C1 Hf2 Ru6 [No. 225], neutral Ru vacancy, 36-atom cell, from the pure elements by PBEsol → formation energy 2.09 eV
Ag1 Co1 Cu4(110) surface [No. 99], 3.7 Å film by PBEsol+DMFT → calculated band gap 0.00 eV
Pd5 Ti2(001) surface [No. 15], 10.6 Å film by r²SCAN-L (remark: doubtful: it includes the strain energy of another functional's geometry) → surface energy 1.72 J/m2
Mo15 Nb1 [No. 221], neutral Mo vacancy (site 4 of 4), 32-atom cell by r2SCAN → mean outward shift of the defect site's first shell of neighbours -0.018 Å, largest shift of a host atom 0.067 Å